First-principles data

1. CoW2B2 (Immm): PBEsol+SOC plasma energy (a) 4.0 eV, plasma energy (b) 4.6 eV, plasma energy (c) 3.6 eV
2. HgMgTe2 (P3m1): r²SCAN+rVV10 rms displacement along one axis at 298 K (Mg) 0.152 Å, rms displacement along one axis at 298 K (Hg) 0.196 Å, rms displacement along one axis at 298 K (Te) 0.145 Å
3. MoBa2O5 (Pna21): r2SCAN (remark: without LO-TO splitting) highest zone-center phonon frequency 823 cm-1
4. RuZrCaO6 (P-31c): r2SCAN (remark: may be too low, without LO-TO splitting) highest phonon frequency 691 cm-1